Simulation summary

BeCdSnSiP4 (I-4, tetragonal) / WC (remark: doubtful: it includes the strain energy of another functional's geometry) / mixing energy relative to BeCdSn2P4 and BeCdSi2P4 in the I-4 structure: 29.02 meV/atom